* Pt5Si (space group C2/m): r²SCAN perceptual lightness L* 83, CIE 1976 a* coordinate 0.00, CIELAB yellow-blue coordinate b* 6, CIELAB chroma C* 6
* Ca2LaScS4 (space group P2/m): r²SCAN perceptual lightness L* 38, CIE 1976 a* coordinate 2, CIELAB yellow-blue coordinate b* 5, CIELAB chroma C* 6
* SrCaAg3 (space group Cmcm): r²SCAN perceptual lightness L* 85, CIE 1976 a* coordinate 1, CIELAB yellow-blue coordinate b* 1, CIELAB chroma C* 2
* C15 LaOs2 (space group Fd-3m): r²SCAN perceptual lightness L* 85, CIE 1976 a* coordinate 2, CIELAB yellow-blue coordinate b* 5, CIELAB chroma C* 6
* YHf4N6 (space group #63): r²SCAN perceptual lightness L* 47, CIE 1976 a* coordinate -3, CIELAB yellow-blue coordinate b* -13, CIELAB chroma C* 13
* BaZn2Ga2 (space group I4/mmm): r²SCAN perceptual lightness L* 79, CIE 1976 a* coordinate 3, CIELAB yellow-blue coordinate b* 4, CIELAB chroma C* 5
* Y4PTe2S (space group #10): r2SCAN+rVV10 perceptual lightness L* 62, CIE 1976 a* coordinate 2, CIELAB yellow-blue coordinate b* 11, CIELAB chroma C* 11
* NiCu2Zn (space group #123): r²SCAN perceptual lightness L* 86, CIE 1976 a* coordinate -3, CIELAB yellow-blue coordinate b* 3, CIELAB chroma C* 4